DFT results

r²SCAN+rVV10 gives ZnMn4S5 in P3m1 a magnetic moment of 0.00 μB per atom.

r²SCAN+U gives MnO2 (manganese(IV) oxide) in No. 84 a magnetic moment of 0.00 μB per atom.